## Co(CO)$_3$(NO)* fragmentation step giving Co(CO)$_2$(NO)* + CO* on a CoSi$_2$(110) slab with an Co/Si mixed termination
r2SCAN+rVV10//rev-vdW-DF2 results
remark: the same calculation in rev-vdW-DF2 missed its lab check; a bond is so stretched that an adsorbate may be little more than its pieces; a ligand is bound by another atom than usual; the barrier may be far too high, as the path may not begin at the reactant's lowest pose; it probably has a faster way to split; the saddle is mainly another motion than the bond's breaking
E$_{TS}$ − E$_{IS}$, with the adsorbed reactant as initial state: 0.54 eV

## reaction Ru(cymene)(tmm)* → Ru(cyclo[C(CH(CH3)2)CHCHC(CH2)CHCH])(tmm)* + H* on Ru(0001) precovered with 1.9 tmm per nm², 1.59 nm² cell, cymene: p-cymene, tmm: trimethylenemethane
r2SCAN+rVV10//rev-vdW-DF2 results
remark: the same calculation in rev-vdW-DF2 missed its lab check on clean surfaces' barriers; the barrier may be too high, as the path starts above the reactants' lowest state
E$_{TS}$ − E$_{IS}$, with the adsorbed reactant as initial state: 0.44 eV